Computed values

Crystal & Symmetry & System & Functional & Remark & Result \\
\hline
TlIn3F6 & P4/mmm & - & r2SCAN+rVV10 & - & plasma frequency along the a axis 2.63 eV; plasma frequency along the b axis 2.63 eV; Drude plasma frequency for E ∥ c 1.18 eV; max. eigenvalue of the ω$_{p}$ tensor 2.63 eV \\
α-ZrW$_{2}$O$_{8}$ & - & - & r2SCAN & - & total (electronic + ionic) dielectric constant 11.5 \\
nickel platinum oxide NiPt$_{3}$O$_{6}$ & Cmmm & - & r2SCAN+U & - & magnetization M 0.00 μ_B/atom \\
Mn$_{2}$GaGe$_{2}$N$_{5}$ & C222 & - & r2SCAN & - & heat of formation -0.43 eV per atom \\
lead selenide PbSe$_{4}$ & P2$_{1}$2$_{1}$2$_{1}$ & - & r2SCAN+rVV10 & - & heat of formation -0.24 eV per atom \\
lutetium copper tantalum oxide LuCu$_{6}$Ta$_{7}$O$_{22}$ & C2 & - & r2SCAN+U & - & bulk modulus B$_{0}$ 203 GPa \\
Ca$_{6}$La$_{6}$ScGa$_{6}$Al$_{6}$Hf$_{6}$SbO$_{48}$ & R$\bar{3}$ & - & the Bethe-Salpeter equation (on r2SCAN's bands) & - & S$_{1}$ exciton binding energy (BSE) 0.827 eV; energy of the first non-dark singlet exciton relative to the lowest singlet 702 meV; ΔE$_{ST}$ 25.1 meV \\
rubidium barium aluminum telluride RbBa$_{2}$AlTe$_{4}$ & Pnma & - & r2SCAN+rVV10 & - & bulk modulus B$_{0}$ 26 GPa \\
ordered Hg$_{0.25}$Cd$_{0.75}$Se & P$\bar{4}$3m & start: r²SCAN & GW (G0W0 from r2SCAN) & - & calculated E$_{g}$ 1.13 eV \\
Pd$_{2}$Be$_{17}$ intermetallic & P$\bar{6}$m2 & (20$\bar{2}$3) facet & r2SCAN & - & surface energy per unit area 1.86 J m-2 \\
3R-WS2 & R3m & - & G0W0 from r2SCAN & - & G0W0 Fermi surface complexity factor for holes 1.0; G₀W₀ quasiparticle hole mass in the direction of smallest mass 0.64 m_e; G0W0 hole effective mass along the heaviest direction 0.75 m_e; assured hole Fermi-surface complexity factor N$_{v}$*K* at the G₀W₀ level 1.0; assured valence-band density of states effective mass in the G0W0 approximation 0.67 m_e \\
nickel gallium oxide NiGa$_{2}$O$_{4}$ & Imma & temperature: 300 & Boltzmann equation in r2SCAN+U & - & mean relative phonon linewidth at room temperature (BTE, r2SCAN+U) 1.00 %; coherence fraction κ$_{C}$/κ$_{L}$ at room temperature (r2SCAN+U, BTE) 1.00 % \\
Pb4MgSe5 & I4 & - & HSE06 & - & calculated direct band gap 1.45 eV \\
ScTiTaMoC$_{4}$ & P$\bar{6}$m2 & - & r2SCAN & - & bulk modulus B$_{0}$ 274 GPa \\
magnesium titanium oxide Mg$_{2}$TiO$_{3}$ & P31m & - & HSE06 & - & calculated E$_{g}$ 0.56 eV \\
copper magnesium oxide CuMg$_{5}$O$_{6}$ & C2/m & - & HSE06 & without scattering by spins & κ$_{L}$ along a at room temperature (HSE06, BTE) 13.03 W/(m·K); lattice thermal conductivity along the b axis at room temperature from the Boltzmann transport equation with HSE06 14.54 W/(m·K); c-axis κ$_{l}$ at room temperature obtained by solving the BTE at the HSE06 level 12.84 W/(m·K); κ$_{L}$,avg (300 K, isotopically pure, BTE, HSE06) 14.09 W/(m·K); κ$_{L}$ along the highest-κ$_{L}$ direction (BTE, HSE06, 300 K) 14.69 W/(m·K) \\
LaOS & Cmce & - & AMSET without the carriers' screening of phonons (r2SCAN's bands fitted to HSE06's, with spin-orbit coupling) & - & electron mobility at 900 K (AMSET) 3 cm²/(V s); maximum n-type power factor at 900 K (AMSET) 16.6 μW/(cm K²); Seebeck coefficient calculated with AMSET at 900 K and an electron concentration of 10¹⁹ cm⁻³ -589 μV/K; zT_max (n-type, 900 K, assumed κ$_{lat}$) 0.99; electron drift mobility along the second-best axis at T = 900 K from AMSET 4 cm²/(V s); Fröhlich scattering rate for electrons in the pristine material at 900 K 716.8 per ps \\
CaBrF & R$\bar{3}$m & - & r2SCAN+rVV10 & - & ρ 3.49 g/cm^3; cohesive energy 4.76 eV per atom \\
CsYMnSe3 & Cmcm & - & HSE06 & - & calculated E$_{g}$ 3.00 eV \\
AlCH & P4/nmm & - & HSE06 & - & calculated direct band gap 1.78 eV \\
Tl$_{3}$GeTe$_{3}$ & R$\bar{3}$ & temperature: 300 & Boltzmann equation in r2SCAN+rVV10 & - & r2SCAN BTE lattice thermal conductivity at room temperature, averaged over x, y and z 0.25 W/(m·K); smallest eigenvalue of the κ$_{L}$ tensor at room temperature (r2SCAN-BTE) 0.21 W/(m·K); ratio of maximum to minimum directional lattice thermal conductivity at room temperature from the Boltzmann transport equation with the r2SCAN functional 1.30; mean fractional phonon linewidth at room temperature from r²SCAN Boltzmann transport calculations 6.87 %; coherence fraction κ$_{C}$/(κ$_{P}$ + κ$_{C}$) at room temperature from r2SCAN BTE calculations 39.27 % \\
scandium tantalum oxide ScTaO$_{4}$ & I4$_{1}$/a & - & r2SCAN, of the electrons alone, at long wavelengths & - & linear birefringence 0.107; refractive index n 2.220 \\
Al2Zr5O13 & P2/m & (011) surface & r2SCAN & - & E$_{vac}$ − E$_{VBM}$ 7.41 eV \\
SmMoO3 & Pnma & - & r2SCAN+U & - & G 71.9 GPa; modulus of elasticity in tension 191 GPa \\